Simulation summary

Q: What does harmonic transition-state theory on RPBE//rev-vdW-DF2 give for HF* + O* → OH* + F* on Mo(110) (6.2 O/nm² precoverage) (periodic surface cell of 1.12 square nanometres)?
A: The log10(k_f/s⁻¹) at 200 °C, per site at unit coverages is 12.8, the log10(k_f/s⁻¹) at 300 °C, per site at unit coverages is 12.8, the log10(k_f/s⁻¹) at 400 °C, per site at unit coverages is 12.9 and the log10 of the reverse rate constant in s⁻¹ at 300 °C, per site at unit coverages is 8.3.

Q: What does rev-vdW-DF2 give for the reaction Ti(C6H6)2(g) + 2/3 Si3H8(g) → TiSi2(s) + 2 C6H6(g) + 8/3 H2(g) (remark: this method missed its lab check, putting depositions too far uphill)?
A: The electronic energy of reaction is -2.07 eV, the reaction free energy at 200 °C with each gas at 1 bar is -3.68 eV, the reaction free energy at 300 °C with each gas at 1 bar is -3.99 eV and the reaction free energy at 400 °C with each gas at 1 bar is -4.30 eV.

Q: What does r2SCAN-D4/SMD//B3LYP-D4 give for acidic Ga–N hydrolysis (cluster: Ga(OH)₂(H₂O)-NHGa(OH)₂(H₂O), model for: GaN, etchant: aq. H₃O⁺) (reactants plus 3 explicit H2O, etchant conc. 1 M, hydrolysis route) (remark: this method missed its lab check; includes the metal's uptake of water; the metal may hold too few waters; forms with a further bridge, which can be much lower, were left out)?
A: The Gibbs energy change ΔG for forming the prereaction complex from the separated reactants at 25 °C is -31.2 kJ mol⁻¹, the Gibbs free energy of activation for Ga–N bond cleavage at 25 °C relative to the separated reactants is 33.1 kJ mol⁻¹ and the ΔG(separated reactants → product complex) at 25 °C is -53.4 kJ mol⁻¹.

Task: estimate the rev-vdW-DF2 result for an ordered monolayer of the phosphonic acid C2H7O3P (R-PO(OH)2 → RPO3H* + H*, R = ethyl, H* on a surface anion) on bare monoclinic HfO2(-111) (4.58 molecules per nm², 2 per cell) (remark: this kind of calculation missed its lab check; a proton has passed between the heads, so the equation gives their average form).
Answer: film thickness from the topmost atom of the uncoated substrate to the topmost atom of the monolayer, ignoring hydrogen 4.8 Å

Q: What does ωB97X-D3(BJ) give for the reactant complex of the gas-phase ligand exchange Ir(EtCp)(chd) + Al(CH3)3 → Ir(CH3)(chd) + Al(EtCp)(CH3)2 (singlet; chd: 1,3-cyclohexadiene)?
A: The iridium–carbon distance for the bond that the reaction cleaves is 2.20 Å, the MBO(Ir–C) for the bond broken during the reaction is 2.11, the aluminum–carbon distance for the bond that the reaction cleaves is 1.98 Å, the MBO(Al–C) for the bond broken during the reaction is 1.07, the r_Ir–C (bond formed during the reaction) is 3.82 Å and the MBO of the Ir–C bond that forms in the reaction is 0.00.

Q: What does HSE06-D3(BJ)//r2SCAN+rVV10 give for H2O adsorbed on a full inhibitor layer of aniline (bound by aniline + OH* → C6H6N* + H2O; 3.9 per nm²) on a-Ta₂O₅ (4.7 OH/nm²) (1.27 nm² periodic slab model) (remark: r2SCAN+rVV10 missed its lab check on layers' densities and losses; one patch of a glass that a learned potential made; the slab has a lower form)?
A: The non-dissociative adsorption energy (negative if bound) is -0.78 eV.

Task: estimate the PBEsol result for N-doped Σ7 (321)[1̄11] symmetric tilt grain boundary in fcc Rh (solute concentration at the boundary of 1 atom/0.81 nm²) (remark: the same calculation in r2SCAN missed its lab check).
Answer: solute binding energy at the most stable site relative to an interstitial site in bulk Rh, negative if bound -0.92 eV

Q: What does HISS give for C on Si's site next to a vacancy of Si in diamond cubic Si (space group Fd-3m) (net spin 0 μB at charge 0 and 1 μB at charge -1) (remark: the spin is unsure; may be a broken-symmetry spin state)?
A: The generalised configuration coordinate offset ΔQ between the 0 and -1 charge states is 0.99 amu^½ Å and the peak atomic displacement for the 0/-1 charge-state pair is 0.08 Å.

Task: estimate the binary-encounter-Bethe (BEB) theory on Hartree-Fock orbitals with an ωB97M-V threshold result for gaseous PtCl2(CO) (name: carbonyldichloroplatinum) (remark: not checked against measurements; Hartree-Fock's electronic state may differ from DFT's).
Answer: total electron impact ionisation cross-section at 12 eV 0.282 Å², total electron impact ionisation cross-section at 15 eV 1.60 Å², total electron impact ionisation cross-section at 20 eV 4.40 Å², total electron impact ionisation cross-section at 30 eV 8.64 Å², total electron impact ionisation cross-section at 50 eV 12.4 Å² and total electron impact ionisation cross-section at 70 eV 13.3 Å²

Task: estimate the transition-state theory on rev-vdW-DF2//r2SCAN+rVV10 result for the reaction CH4(g) + H* → CH3* + H2(g) (exchange with a surface group; the two bonds swap partners) at a surface Si atom on H-covered 4H-SiC(0001) (0.98 nm² cell) (remark: not checked against measurements).
Answer: log₁₀ of the rate of crossing the barrier from the gas, per free site, in s⁻¹, at p = 1 Torr and T = 1100 °C -8.3, log₁₀ of the rate of crossing the barrier from the gas, per free site, in s⁻¹, at p = 1 Torr and T = 1350 °C -6.4 and log₁₀ of the rate of crossing the barrier from the gas, per free site, in s⁻¹, at p = 1 Torr and T = 1600 °C -5.0

Task: estimate the PBE0-D3(BJ)//ωB97X-D3(BJ) result for the gas-phase ion-pair formation e⁻ + Ir(EtCp)(CO)2 → Ir(CO)2⁻ + EtCp⁺ + e⁻ (remark: not checked against measurements; a ground state's spin is unsure).
Answer: thermochemical threshold E_th(0 K) 9.92 eV

Task: estimate the B2GP-PLYP-D3(BJ)//ωB97X-D3(BJ) result for gaseous AlF3(CO) (name: carbonyltrifluoroaluminium) (remark: not checked against measurements).
Answer: ionization energy without geometry relaxation 14.21 eV, vertical electron affinity 0.03 eV, adiabatic electron affinity EA_ad 1.26 eV and anion VDE 2.43 eV